Simulation summary

Sc<sub>2</sub>GeS<sub>4</sub> (space group C2/m); r2SCAN; E<sub>form</sub> -1.57 eV/atom
Br (space group I4/mmm); rev-vdW-DF2 (remark: doubtful); c-axis lattice parameter 6.940 Å
Mg2HfPb (space group P4/mmm); LDA; atomic volume 20.7 Å^3/atom
C<sub>10</sub>H<sub>16</sub>N<sub>2</sub>O<sub>3</sub>Se<sub>4</sub> (space group C2/c), at the lattice parameters of C<sub>10</sub>H<sub>16</sub>N<sub>2</sub>O<sub>3</sub>S<sub>4</sub>; rVV10; calculated E<sub>gap</sub> 2.26 eV
Sc3RuIr2Al3 (space group P-62m), -3.6% uniaxial strain along [0001]; r2SCAN; N(E) within ~0.2 eV of E<sub>F</sub> 0.739 states/eV per atom; E<sub>strained</sub> − E<sub>unstrained</sub> 7.864 meV atom⁻¹; uniaxial stress σ (positive in tension) -4.415 GPa
Cs<sub>2</sub>LiNF<sub>6</sub> (space group Fm-3m), P = 6 GPa; QSGW; calculated E<sub>gap</sub> 6.04 eV
Ru<sub>3</sub>Ni (space group Pmm2), -0.75% biaxial strain parallel to (001); vdW-DF-cx; N(E) within ~0.2 eV of E<sub>F</sub> 1.025 states/eV per atom; average electron speed at the Fermi level 3.460 10⁵ m/s
KAuCl4 (space group C2/c), on the lattice of RbAuCl4; LDA; m<sub>h</sub>* (harmonic average over directions) 2.772 m₀